Simulation summary

| compound | case | theory | remark | total kinetic energy of the atoms remaining at the end of the 538 fs trajectory [eV] | potential energy change at the end of the simulation (538 fs) [eV] | energy extracted by the damping forces emulating the rest of the solid over the whole 538 fs run [eV] |
|---|---|---|---|---|---|---|
| clean Si(100)-p(2×2) asymmetric-dimer surface after addition of 13.5 F/nm² | one impact of a neutral 50 eV Ar atom, incident at 55° from the normal, on a line that passes 1.98 Å from F 1.0 Å above the top and 0.81 Å from F 0.9 Å above the top, slab at 0 K | r2SCAN molecular dynamics | the slab is thin for this impact; one trajectory, not a mean | 5.75 | 15.15 | 20.07 |